First-principles data

compound & symmetry & system & method & atomic volume [Å³/atom] \\
\hline
PdAuAg$_6$ & P4/mmm, tetragonal & (001) in-plane biaxial strain of -0.8% & r2SCAN meta-GGA & 16.9 \\
Cl2HNaZn & Pmmm & at 15 GPa & DFT (PBE) & 14.0 \\